{"compound": "MoSi2-type OsAl2", "system": "Va(Os)[0], biaxially strained by -1.6% in the (001) plane, supercell of 27 atoms, osmium-rich", "method": "LAK", "remark": "doubtful: it includes the strain energy of another functional's geometry", "defect formation energy [eV]": 3.39}
{"compound": "tetragonal Ni1 Zr2", "space_group": "I4/mcm", "system": "Zr(Ni)[0], Ni-rich environment, 24 atoms per supercell", "method": "r²SCAN", "remark": "doubtful: it includes the strain energy of another functional's geometry", "defect formation energy [eV]": 3.44}
{"compound": "trigonal B1 Ru1 Sc1", "space_group": "P31m", "system": "Va(B)[0] (9-fold site), 27-atom simulation cell, with respect to the elemental phases", "method": "PET-OMat-S (machine-learned potential)", "defect formation energy [eV]": 0.83}
{"compound": "orthorhombic ordered In0.5Ga0.5As0.5Sb0.5", "space_group": "Pmm2", "system": "As(i)[0], 32-atom simulation cell, with respect to the elemental phases", "method": "PET-OMat-S+D3(BJ) (machine-learned potential)", "defect formation energy [eV]": 1.78}
{"compound": "trigonal Hf1 Pt1 Se2 Te2", "space_group": "P3m1", "system": "Te(i)[0], 24-atom simulation cell, with respect to the elemental phases", "method": "r2SCAN+D3(BJ)", "defect formation energy [eV]": 2.80}
{"compound": "monoclinic ordered Cd0.6Hg0.4S0.8Se0.2", "space_group": "Cm", "system": "Cu(i)[0], 30-atom simulation cell, with respect to the elemental phases", "method": "SevenNet-0 (machine-learned potential)", "defect formation energy [eV]": 0.50}
{"compound": "trigonal ordered Sn0.25Ge0.75", "space_group": "P3m1", "system": "Sn(Ge)[0] (site 5 of 6), Ge-rich environment, 32 atoms per supercell", "method": "LDA", "defect formation energy [eV]": -0.25}
{"compound": "WMoS3Se", "space_group": "Cm", "system": "neutral Mo vacancy, 36-atom cell, from the pure elements", "method": "MACE-MPA-0+D3(BJ) (machine-learned potential)", "defect formation energy [eV]": 4.44}
{"compound": "hexagonal Ca1 Ga2 P2", "space_group": "P63/mmc", "system": "Ga(P)[0], 30-atom simulation cell, with respect to the elemental phases", "method": "PET-MAD-S 1.6 (machine-learned potential)", "defect formation energy [eV]": 2.21}
{"compound": "NbMoCN", "space_group": "P3m1", "system": "neutral C vacancy, 36-atom cell, from the pure elements", "method": "MACE-MPA-0 (machine-learned potential)", "defect formation energy [eV]": -0.13}
{"compound": "orthorhombic B4 Sc1 Ta1", "space_group": "Pmmm", "system": "H(i)[0], 24-atom simulation cell, with respect to the elemental phases", "method": "PET-OMAD-S (machine-learned potential)", "defect formation energy [eV]": 1.06}
{"compound": "beta-PbO", "space_group": "Pbcm", "system": "neutral Pb vacancy, 32-atom cell, Pb-rich", "method": "rVV10", "defect formation energy [eV]": 3.49}
{"compound": "triclinic As7 Ga3 In4", "space_group": "P1", "system": "Ga(As)[0] (next to 1 Ga and 3 In), 28-atom simulation cell, with respect to the elemental phases", "method": "MACE-MPA-0 (machine-learned potential)", "defect formation energy [eV]": 1.10}
{"compound": "Hf2Sn2S3Se5", "space_group": "Pm", "system": "neutral Se vacancy (site 4 of 5), 24-atom cell, from the pure elements", "method": "r²SCAN", "remark": "doubtful: it includes the strain energy of another functional's geometry", "defect formation energy [eV]": 1.97}
{"compound": "Mg3ZnS2Te2", "space_group": "Cmm2", "system": "neutral S interstitial, 32-atom cell, from the pure elements", "method": "PET-OMat-S (machine-learned potential)", "defect formation energy [eV]": 0.32}
{"compound": "C15 ZrZn2", "space_group": "Fd-3m", "system": "Va(Zn)[0], Zn-rich environment, 24 atoms per supercell", "method": "GGA-PBE", "defect formation energy [eV]": 1.77}